Task: estimate the result of a mean-field microkinetic model on rev-vdW-DF2 (worse than guessing on published processes) for thermal ALD of CoSi2 on Co/Si-terminated CoSi2(110) using CoCl2 and then SiH3Cl (doses: 10 Pa for 2 s then 100 Pa for 10 s, with 5 s purges) (remark: this model missed its lab check; growth may be false or begin too cold, as the functionals may put it too far downhill; growth from the precursor alone may be false; some by-products' volatility is assumed; saturation is unsure, as dense layers rebuild the surface; the precursor would condense; the film may be impure; a dose's limit may be the assumed depth at some temperatures; near this end, growth may be false, as a reactant would probably just condense).
Answer: lower bound of the atomic layer deposition temperature window, scanned over 50–400 °C 50 °C and maximum ALD window temperature in a 50–400 °C scan 175 °C

Q: What does a mean-field microkinetic model on RPBE//rev-vdW-DF2 (worse than guessing on published processes) give for rhodium deposition on Rh(211) via successive Rh(EtCp)(chd) and H2 thermal ALD half-cycles (doses: 10 Pa for 2 s then 100 Pa for 10 s, with 5 s purges, chd: 1,3-cyclohexadiene) (remark: this model missed its lab check; every site acts as a step edge in the model; the precursor already loosens a ligand as it lands; the model has no sink for the precursor's carbon, so any that stays limits growth; near this end, growth that counts as self-limited may still rise with the dose)?
A: The lower bound of the atomic layer deposition temperature window, scanned over 50–400 °C is 100 °C.

Task: estimate the result of a mean-field microkinetic model on rev-vdW-DF2 (worse than guessing on published processes) for thermal ALD of Cu on Cu(111) from Cu(P(CH3)3)Cp, then O3, then H2 (doses: 10 Pa for 2 s then 100 Pa for 10 s then 100 Pa for 10 s, with 5 s purges) (remark: this model missed its lab check; the precursor already loosens a ligand as it lands; the model has no sink for the precursor's carbon, so any that stays limits growth; saturation is unsure, as dense layers rebuild the surface; the precursor may go on decomposing, so the real window may end far lower; the film may be impure).
Answer: lower bound of the atomic layer deposition temperature window, scanned over 50–400 °C 175 °C

Q: What does a mean-field microkinetic model on rev-vdW-DF2 (worse than guessing on published processes) give for thermal ALD of RhSi on Si-terminated MnP-type RhSi(011) (b < a < c) using Rh(CH2CHCH2)3 followed by SiH4 (doses: 10 Pa for 2 s then 100 Pa for 10 s, with 5 s purges) (remark: this model missed its lab check; growth from the precursor alone may be false; the precursor already loosens a ligand as it lands; the model has no sink for the precursor's carbon, so any that stays limits growth; rests on which adsorbates are assumed to crowd each other; the precursor may go on decomposing, so the real window may end far lower; the film may be impure; the window has gaps; near this end, the deposit may be partly another silicide or the metal)?
A: The lower bound of the atomic layer deposition temperature window, scanned over 50–400 °C is 75 °C.

Q: What does a mean-field microkinetic model on r2SCAN+rVV10//rev-vdW-DF2 (worse than guessing on published processes) give for thermal ALD of Mo on Mo(111) from Mo(N(CH3)2)4, then H2 (doses: 10 Pa for 2 s then 100 Pa for 10 s, with 5 s purges) (remark: this model missed its lab check; the model has no sink for the precursor's carbon, so any that stays limits growth; saturation is unsure, as dense layers rebuild the surface)?
A: The lower bound of the atomic layer deposition temperature window, scanned over 50–400 °C is 275 °C.

Task: estimate the result of a mean-field microkinetic model on rev-vdW-DF2 (worse than guessing on published processes) for plasma-free ALD of W metal on W(110) by successive pulses of W(CH3)6, O2 and CH3OH (doses: 10 Pa for 2 s then 100 Pa for 10 s then 100 Pa for 10 s, with 5 s purges) (remark: this model missed its lab check; the model has no sink for the precursor's carbon, so any that stays limits growth; saturation is unsure, as dense layers rebuild the surface; rests on which adsorbates are assumed to crowd each other; the precursor may go on decomposing, so the real window may end far lower; the film may be impure; the window has gaps).
Answer: lower bound of the atomic layer deposition temperature window, scanned over 50–400 °C 75 °C

Task: estimate the result of a mean-field microkinetic model on rev-vdW-DF2 (worse than guessing on published processes) for thermal ALD of Ru on Ru(0001) from Ru(hfac)2(CO)2, then O2, then H2 (doses: 10 Pa for 2 s then 100 Pa for 10 s then 100 Pa for 10 s, with 5 s purges, hfac: hexafluoroacetylacetonate) (remark: this model missed its lab check; the model has no sink for the precursor's carbon, so any that stays limits growth; the precursor may go on decomposing, so the real window may end far lower; the film may be impure).
Answer: lower bound of the atomic layer deposition temperature window, scanned over 50–400 °C 100 °C

Task: estimate the result of a mean-field microkinetic model on r2SCAN+rVV10//rev-vdW-DF2 (worse than guessing on published processes) for thermal ALD of Ir on Ir(100) from Ir(EtCp)(chd), then O2 (doses: 10 Pa for 2 s then 100 Pa for 10 s, with 5 s purges, chd: 1,3-cyclohexadiene) (remark: this model missed its lab check; the model has no sink for the precursor's carbon, so any that stays limits growth).
Answer: lower bound of the atomic layer deposition temperature window, scanned over 50–400 °C 175 °C